Calculated properties

DFT (PBEsol) predicts that CdNa2SiSe4 (I-4, No. 82) has a K_0 of 26 GPa.

HSE06 hybrid DFT gives the (010) surface of BeCdHgTe3 (Cm) (4.3 Å film) a conduction band minimum below the vacuum level of 3.11 eV.

r2SCAN+rVV10 predicts that an In3BiSe6(010) slab (P2_1/m, No. 11) (thickness t = 6.2 Å) has a valence band maximum below the vacuum level of 5.48 eV.

PBEsol+DMFT predicts that a strontium substitutional on lanthanum (Sr_La) in GdFeO3-type lanthanum titanium trioxide (on 1 of 8 sublattice sites) has a largest persistent d-electron local moment in the paramagnet of 0.388 μ_B and a largest equal-time local magnetic moment of any d shell of 1.340 μ_B.

r2SCAN+SOC gives Zn4CuIr3 (I4/mmm, No. 139) (remark: doubtful: it includes the strain energy of another functional's geometry) an enthalpy of formation of -0.19 eV per atom.

GW (G0W0@r2SCAN) predicts that the (100) surface of Be2SnSiP4 (I-4) (5.2 Å film) has a calculated lowest direct band-gap energy E_dir of 1.431 eV.

DFT-LDA predicts that the (010) surface of MgTi5N6 (C2/m) (13.4 Å film) has a workfunction of 3.73 eV.

As measured, bulk Ca3N2 (α, anti-bixbyite, Ia-3) has a band gap of 1.55 eV. r2SCAN meta-GGA predicts that a (11-20) slab of calcium nitride (Ca3N2) (P-3m1, No. 164) (thickness t = 9.6 Å) has a calculated electronic band gap of 0.97 eV.

r2SCAN+SOC gives Cd substituting for In (site 2 of 4) in In4N3P (P3m1) (1 in 16) a density of states within about 0.4 eV of the Fermi energy of 0.078 states/eV per atom.

HSE06+D3(BJ) predicts that a sheet of CrTe2I (C2/m) (1 layer) has a magnetic moment of 0.75 μB/atom.

DFT (PBEsol) predicts that ZrAg3NaS4 (P-43m, No. 215) has an orientationally averaged electronic relative permittivity ε_r,∞ of 5.399, a long-wavelength refractive index n_∞ averaged over polarisation directions of 2.324 and a birefringence (n_e − n_o) of 0.000.

HSE06 hybrid DFT gives a TiSr2O3F2(100) slab (P4/nmm, No. 129) (thickness t = 5.6 Å) a conduction band minimum below the vacuum level of 1.92 eV.